PET-OMat-S (machine-learned potential) predicts that NbP (I41md) (+0.5% biaxial strain in the (001) plane) has an average volume per atom of 16 Å3/atom. LAK predicts that La3Re2O10 (C2/m) (-2.25% biaxial strain in the (001) plane) has a largest atomic spin magnetic moment of 0.349 Bohr magnetons. PET-OMat-S+D3(BJ) (machine-learned potential) predicts that Ga3AlO6 (Cm) (uniaxial strain ∥ [010]: +1%) has an average volume per atom of 10 Å3/atom. DFT-PBE predicts that Ge2Sn (P3m1) (-1.5% biaxial strain in the (0001) plane) has an average DOS within approximately ±0.4 eV of the Fermi level of 0.157 states/eV per atom and an average in-plane normal stress (+ tensile, − compressive) of -1.663 GPa.